gaseous SCl2, name: sulfur dichloride by binary-encounter-Bethe (BEB) theory on G0W0 levels//ωB97X-D3(BJ) (remark: not checked against measurements) => total electron-impact ionization cross section at 10 eV 0.0586 Å², total electron-impact ionization cross section at 12 eV 0.401 Å², total electron-impact ionization cross section at 15 eV 1.60 Å², total electron-impact ionization cross section at 20 eV 4.16 Å², total electron-impact ionization cross section at 30 eV 7.52 Å², total electron-impact ionization cross section at 50 eV 10.1 Å²
bare monoclinic ZrO2(-111), ordered monolayer of the alcohol C4H10O (R-OH → RO* + H*, R = butyl, H* on a surface anion), 2.25 molecules per nm², 1 per cell by r²SCAN+rVV10 on rev-vdW-DF2 geometries (remark: this kind of calculation missed its lab check; such changes were mostly too negative) => change in work function on coating (the step in the vacuum level, with no band bending) -0.78 eV
Y at the Σ7 (321)[-111] symmetric tilt grain boundary in bcc Mo, one solute atom per 0.93 nm² by RPBE (remark: the same calculation in r2SCAN missed its lab check) => segregation energy from a substitutional site in bulk Mo (negative if bound) (most stable site) -1.74 eV
interstitial O near the interface of orthorhombic Hf0.5Zr0.5O2(100) on amorphous Al2O3, 2.4 Å into the amorphous Al2O3 from interface 1, bonded to 4 Al at charge 0, bonded to 3 Al at charge -2, Fermi level at the VBM of orthorhombic Hf0.5Zr0.5O2, against O2 molecules by DFT-HSE06 (remark: one site in one model; not converged with the cell's size; not checked against measurements) => formation energy (charge -1) 3.71 eV, formation energy (charge -2) 5.84 eV
a Ga dangling bond (backed by three N) near the interface of SiO2 on the polar faces of GaN, 0.7 Å into the GaN from interface 1, the Ga face, (0001), of GaN against SiO2, total charge 0, reaction: among the atoms of Ga-H + H′2, a step that breaks Ga-O, Ga-H and H-H and forms Ga-H and H-H by HISS (remark: one path at one site in one model; a more direct path may be much lower; not checked against measurements) => energy of the transition state relative to the neutral passivated site alone and H2 in the gas 0.97 eV
HfS₂ [No. 164], 1T polytype, in shear on (0001) along [2-1-10], other stresses relaxed by r²SCAN+rVV10 (remark: the indices depend on the axes' setting, which may be turned 180° about c from the usual one) => strain energy (at 9.5% shear strain) 4.7 meV/atom, strain energy (at 10.5% shear strain) 5.4 meV/atom, strain energy (at 14% shear strain) 7.4 meV/atom
BN [F-43m], V on B's site at the perfect screw dislocation, Burgers vector 1/2⟨110⟩, line along ⟨110⟩, lowest core structure found, one defect per 10.2 Å of line by DFT-r2SCAN (remark: this method missed its lab check in Si) => binding energy to the dislocation (positive if they attract, Fermi level 1.66 eV above the valence band) 2.20 eV, binding energy to the dislocation (positive if they attract, Fermi level 3.68 eV above the valence band) 2.54 eV
Al(CH3CH(CH2)CH3)3 adsorbed on Al/Ni-terminated NiAl(110) precovered with 1.8 PF3 per nm², 1.64 nm² cell by rev-vdW-DF2 (remark: an adsorbed state may be short-lived) => shortest bond from adsorbate Al to surface Ni 2.60 Å, shortest bond from adsorbate Al to surface Al 2.74 Å, shortest bond from adsorbate C to surface Al 2.19 Å, longest Al-C bond length within the adsorbate 2.31 Å, longest C-C bond length within the adsorbate 1.55 Å
the reaction Si3H8* → SiH3SiH2* + SiH3* on Co/Si-terminated CoSi(100) precovered with 1.9 (Cp) per nm², 1.56 nm² cell by harmonic transition-state theory on r²SCAN+rVV10//rev-vdW-DF2 (remark: the same calculation in rev-vdW-DF2 missed its lab check on clean surfaces' barriers; the slab's lower magnetic state isn't used) => log10 of the backward rate constant in s⁻¹ (300 °C, per site at unit coverages) 1.1, log10 of the reaction probability per collision from the gas (300 °C, if the layer doesn't block it) 0.0
ZrSi₂ [No. 63], Fe dopant on a Si site, the lowest of the inequivalent sites, rich limits set by the pure elements or spontaneous vacancies, ignoring other compounds by PBEsol on r²SCAN geometries (remark: not checked against measurements) => solution energy (Zr-rich, Fe from bulk Fe) 0.10 eV, solution energy (Si-rich, Fe from bulk Fe) 1.24 eV
amorphous In-Ga-Zn-O (In:Ga:Zn = 3:2:1), O atom (bonded to 2 In and 1 Ga; 3.14 Å from the defect) at an O vacancy holding one H (charge +1; as H on metal; the missing O was bonded to 1 In, 2 Ga and 1 Zn; nearest metals Ga at 1.8 Å, In at 2.0 Å, Ga at 2.6 Å, Zn at 3.1 Å and Ga at 3.2 Å) by DFT-r2SCAN (remark: not checked against measurements; a learned potential made the glass; without the cell's charged background, about 0.2 eV higher per unit of positive charge; with the core hole its sign may differ) => initial-state O 1s binding-energy shift (relative to its element's mean in the defect-free film) -0.09 eV, initial-state O 1s binding-energy shift (relative to the same atom without the defect) 0.03 eV
alpha-quartz SiO₂, Sn dopant on a Si site adjacent to a F dopant on an O site, net spin 1 μB at charge 0 and 0 μB at charge -1, in a metastable form at charge 0 by HISS (remark: it has rearranged away from the named sites; such values missed their lab check) => vertical emission energy if radiative (electron capture at charge 0) 2.29 eV, vertical photoionization energy (electron release from charge -1) 5.44 eV, vertical emission energy if radiative (hole capture at charge -1) 3.53 eV, vertical photoionization energy (hole release from charge 0) 6.68 eV
aqueous cleavage of the Ge-Ge bond of Ge(OGeH3)3-GeH3 (a cluster model of germanium under its native oxide) by HF, 3 further explicit waters, etchant at 1 mol/L, associative path by PBE0-D3(BJ)/SMD//B3LYP-D4 (remark: this method missed its lab check) => Gibbs energy of the reactant complex relative to the separated reactants (25 °C) 13.7 kJ/mol, Gibbs energy of the first transition state relative to the separated reactants (Ge-F forms and 2 H transfers, 25 °C) 48.8 kJ/mol, Gibbs energy of the first intermediate relative to the separated reactants (adduct, 25 °C) 51.1 kJ/mol, Gibbs energy of the second transition state relative to the separated reactants (Ge-Ge breaks, 25 °C) 157.5 kJ/mol, Gibbs energy of the second intermediate relative to the separated reactants (with the bond broken and a new group on the center, 25 °C) 139.3 kJ/mol, Gibbs energy of the third transition state relative to the separated reactants (2 H transfers, 25 °C) 140.0 kJ/mol
amorphous In-Ga-Zn oxide (In:Ga:Zn = 1:3:6), O atom (bonded to 2 Ga and 1 Zn; 1.77 Å from the defect) at interstitial H (charge +1; as a hydroxyl; nearest metals Zn at 2.3 Å, Zn at 2.4 Å, Zn at 2.5 Å, Ga at 2.8 Å and Zn at 2.8 Å) by HSE06 on r²SCAN geometries (remark: such values missed their lab check; a learned potential made the glass) => quadrupole coupling C_Q of ¹⁷O -3.26 MHz
hydroxylated bixbyite In₂O₃(111) with 3.4 bridging OH/nm², reaction O-H* + Sn(tBu)(NMe2)3 → O-Sn(tBu)(NMe2)2* + HNMe2 (first ligand exchange), 1.78 nm² cell by r²SCAN+rVV10 => length of the new Sn-O bond in the product 2.02 Å
Nb4N3 [I4/mmm], F migration by the interstitial mechanism, at rest F takes a site of N and pushes that atom out, at the highest saddle for diffusion in three dimensions, F next to 4 Nb and 3 N, host N displaced off the lattice sites by DFT-r2SCAN => vibrational energy ħω of F in the fixed host (lower of two modes across the path) 49 meV, vibrational energy ħω of F in the fixed host (higher of two modes across the path) 75 meV
amorphous In-Ga-Zn-O (In:Ga:Zn = 10:1:1), O atom (neighbours Ga at 1.85 Å (which has 4 O), Zn at 2.07 Å (5 O), In at 2.12 Å (4 O); 3.01 Å from the defect) at an O vacancy (charge 0; the missing O was bonded to 3 In and 1 Ga; nearest metals Ga at 1.7 Å, In at 1.9 Å, In at 2.4 Å, In at 2.9 Å and In at 3.5 Å) by r²SCAN with a full core hole (remark: such values missed their lab check; a learned potential made the glass) => shift of the onset of the O K-edge absorption (relative to the same atom without the defect) -0.33 eV, shift of the centroid of the O K-edge absorption (relative to the same atom without the defect) 0.04 eV
ZnInGaO₄ [No. 160], Y dopant on a Ga site, ordered model, neutral, 1e20 defects/cm³ by PBEsol (partly with r²SCAN force constants) + T-matrix and Boltzmann transport (remark: the same calculation in r2SCAN missed its lab check; the real, disordered material conducts heat much less well) => lattice thermal conductivity at 300 K (along c) 15.8 W/(m K)
thermal ALD of NiSi on Ni/Si-terminated NiSi(010) (axes b < a < c) from Ni(EtCp)2, then SiH3Cl, doses: 10 Pa for 2 s then 100 Pa for 10 s, with 5 s purges by a mean-field microkinetic model on rev-vdW-DF2 (worse than guessing on published processes) (remark: this model missed its lab check; growth from the precursor alone may be false; the model has no sink for the precursor's carbon, so any that stays limits growth; no growth of NiSi, with solid SiC favoured; that may be false, as this functional puts deposition too far uphill) => net Ni growth per cycle (200 °C) 0.028 atoms/nm², net Si growth per cycle (200 °C) 0.055 atoms/nm², net Ni growth per cycle (300 °C) 0.00 atoms/nm², net Si growth per cycle (300 °C) 0.00 atoms/nm²
Ni_S point defect in suspended monolayer 1T-SnS₂ by DFT-HSE06 (remark: the same atoms are lower as another defect; may be a broken-symmetry spin state; such sites, shapes and spins missed their lab check) => net spin moment (charge 0) 0.0 μB
zinc-blende CdTe [F-43m], vacancy of Cd next to interstitial H, in its lowest form at each charge by DD-r²SCAN (remark: not checked against measurements) => lowest principal value of the elastic dipole (positive if it expands the crystal) (charge +1, Fermi level at the valence band top) 0.0 eV, middle principal value of the elastic dipole (positive if it expands the crystal) (charge +1, Fermi level at the valence band top) 2.5 eV, highest principal value of the elastic dipole (positive if it expands the crystal) (charge +1, Fermi level at the valence band top) 5.2 eV
(111) surface of TiN with a full NH overlayer where the next nitrogen layer would lie, surface N atom (bonded to H and 3 Ti, and to Zr of the adsorbate; 0.1 Å above the adsorbate-free surface's top heavy atom; one of 2 alike) beside the adsorbed product of the step N-H* + ZrCl4 → N-ZrCl3* + HCl, coverage 1.08 per nm² by r²SCAN ΔSCF on r²SCAN+rVV10 geometries (remark: its lab check passed, but had no case like this; an idealized termination; the product may have lower forms) => core-level N 1s binding energy (from the Fermi level, calibrated to one measured line) 397.02 eV, core-level N 1s binding-energy shift (relative to the substrate's own line) -0.20 eV, initial-state part of the N 1s shift (relative to the substrate's own line) -0.72 eV, final-state (screening) part of the N 1s shift (relative to the substrate's own line) 0.52 eV
the aqueous cleavage of the Sn-O bond of Sn(OH)3-OSn(OH)3 (a cluster model of SnO2) by H3PO4, 1 further explicit water, etchant at 1 mol/L, an alternative to the lowest path found, a path on which the metal first binds the new group by PBE0-D3(BJ)/SMD//B3LYP-D4 (remark: this method missed its lab check; the metal has fewer neighbors than in many solids, so may react far more easily than its film; the metal may hold too few waters; ωB97M-V's barriers on metals are below measured ones; forms with a further bridge, which can be much lower, were left out) => Gibbs energy barrier at 25 °C (largest rise from the reactants or any minimum reached first) 37.7 kJ/mol
wurtzite GaN [P63mc], Li on Ga's site next to interstitial H, in its lowest form at each charge by DFT-HSE06 (remark: not checked against measurements) => lowest principal value of the elastic dipole (positive if it expands the crystal) (charge +1, Fermi level at the valence band top) 7.1 eV, middle principal value of the elastic dipole (positive if it expands the crystal) (charge +1, Fermi level at the valence band top) 8.0 eV, highest principal value of the elastic dipole (positive if it expands the crystal) (charge +1, Fermi level at the valence band top) 8.6 eV
polar orthorhombic HfO₂ (space group Pca2_1) with 3.12% of the cations replaced by Ba and 6.25% by Ta, stress-free, one quasi-random Hf29Ta2BaO64 cell, uniform polarization reversal through the tetragonal structure by DFT-PBEsol (remark: not checked against measurements) => switching barrier 65.6 meV per formula unit, energy of the reversed state relative to the start, with the dopants left in place -6.7 meV per formula unit, spontaneous polarization (half the charge switched along c) 54.1 μC/cm²
(010)-oriented monoclinic HfO₂ between two (001)-oriented TiN electrodes with O added at an areal density of 7.5 nm⁻², O atom (bonded to 2 Ti at 1.92 to 1.94 Å and 1 Hf at 2.10 Å; bonded to the added Ti; 2.0 Å into the monoclinic HfO2(010) from the electrode's outer plane) at Ti on Hf's site (2.9 Å into the monoclinic HfO2(010) from the electrode's outer plane) in a stack by r²SCAN ΔSCF (remark: atoms' shifts narrowly missed their lab check; one small model of the interface) => core-level O 1s binding-energy shift (relative to the same atom without the defect) 0.05 eV
RuH₂(PF₃)₄ on Ru(0001) with 5.7 preadsorbed NH per nm², 1.59 nm² cell by rev-vdW-DF2 (remark: an adsorbed state may be short-lived; only a state on top of the layer, and a chemisorbed one may have been missed; it may split as it lands) => net Bader charge on the adsorbate -0.11 e, work function change on adsorption 0.16 eV, highest harmonic wavenumber of the adsorbate 1904 cm-1
CCCCHCHCH ring adsorbed on Rh(100) by rev-vdW-DF2 => net Bader charge on the adsorbate -0.45 e, work function change on adsorption (one adsorbate per 1.16 nm²) -0.49 eV, highest harmonic wavenumber of the adsorbate 3092 cm-1
hydroxylated anatase TiO₂ (001) facet with 4.7 singly coordinated OH groups per nm², Ti atom (in C6H16N2Ti; bonded to 2 N, and to 2 O of the surface) of the adsorbed product of the step O-H* + O-Ti(NEtMe)3* → (O)2Ti(NEtMe)2* + HNEtMe (earlier: Ti(NEtMe)4 binds at O-H and loses NEtMe as HNEtMe), coverage 0.78 per nm² by HSE06 ΔSCF on r²SCAN+rVV10 geometries (remark: its lab check passed, but had no case like this; the real surface's full reconstruction is left out; its calibration, in a metal, may not carry over; the product may have lower forms; less sure for a transition metal in a compound) => core-level Ti 2p3/2 binding energy (from the vacuum level of the adsorbate-free surface, calibrated to one measured line) 461.83 eV
amorphous Ga-Zn oxide (Ga:Zn = 2:1), Ga atom (neighbours O at 1.78, 1.80 and 1.80 Å; nearest metal Zn at 2.99 Å; 2.55 Å from the defect) at an O vacancy (charge +2; the missing O was bonded to 3 Ga and 1 Zn; nearest metals Ga at 2.4 Å, Ga at 2.4 Å, Ga at 2.5 Å, Zn at 2.7 Å and Zn at 3.0 Å) by LAK ΔSCF on r²SCAN geometries (remark: not checked against measurements; a learned potential made the glass; includes a lasting rearrangement of the glass; without the cell's charged background, about 0.2 eV higher per unit of positive charge) => core-level Ga 2p binding-energy shift (relative to its element's mean in the defect-free film) 1.07 eV
amorphous GeSe network, reaction Ge-Se + H2 → Ge-H + H-Se of one molecule with one Ge-Se bond, at one 2.48 Å bond picked for a low transition state, with the attacked Ge bonded to 2 Se and 2 Ge, and the leaving Se to 2 Ge at an angle of 86° to the bond by transition-state theory on r²SCAN+rVV10 (remark: not checked against measurements; a learned potential made the glass; no tunnelling or back reaction) => log10 of the prefactor in s⁻¹ (including the zero-point term, 900 °C) 12.0
SiO₂/4H-SiC(11̄00), C atom (bonded to 1 C at 1.55 Å and 3 Si at 1.89 to 1.94 Å; bonded to the added C; 1.3 Å into the 4H-SiC from the interface) at C on Si's site (charge -1; spin moment 1 μB; 2.3 Å into the 4H-SiC from the interface) in a stack by r²SCAN ΔSCF on HSE06 geometries (remark: atoms' shifts narrowly missed their lab check; one small model of the interface; the mean of any spin-split line) => core-level C 1s binding-energy shift (relative to the same atom without the defect) 0.15 eV